First-principles data

| compound | symmetry | theory | remark | bulk modulus divided by modulus of rigidity | longitudinal speed of sound [km s⁻¹] | transverse wave speed cT [km s⁻¹] | average elastic wave velocity vm [km s⁻¹] | θD [K] | minimum lattice thermal conductivity κ_min [W m⁻¹ K⁻¹] |
|---|---|---|---|---|---|---|---|---|---|
| Ba2RhAg2 | C2/m | r²SCAN | metallic, and in good metals electrons carry most of the heat | 2.73 | 2.68 | 1.33 | 1.49 | 144 | 0.31 |
| Cs2CoSiO4 | Cmc21 | r²SCAN+U | - | 2.84 | 3.53 | 1.72 | 1.94 | 218 | 0.55 |
| SrAg2SiS4 | I222 | r²SCAN | - | 2.62 | 4.22 | 2.13 | 2.38 | 253 | 0.60 |
| Ba3NSe | C2/c | r²SCAN+rVV10 | - | 2.21 | 2.86 | 1.52 | 1.70 | 154 | 0.30 |
| SrRu2O6 | P-31m | r²SCAN | - | 2.42 | 5.59 | 2.88 | 3.23 | 401 | 1.1 |
| Pb2ZrTiO6 | R3m | r²SCAN | - | 3.93 | 4.67 | 2.04 | 2.30 | 287 | 0.86 |
| Ca2Zn5Ga3 | Ibam | r²SCAN | metallic, and in good metals electrons carry most of the heat | 2.00 | 4.47 | 2.45 | 2.73 | 307 | 0.74 |
| TiPt3Al2 | Pmmm | r²SCAN | metallic, and in good metals electrons carry most of the heat | 2.53 | 4.93 | 2.51 | 2.81 | 341 | 0.92 |